Calculated properties

DFT-PBEsol predicts that a neutral missing oxygen atom (site 5 of 5) in Ba3AlNbO7 [#107] (24-atom cell) has a mean outward shift of the defect site's first shell of neighbours of 0.160 Å and a largest shift of a host atom of 0.160 Å.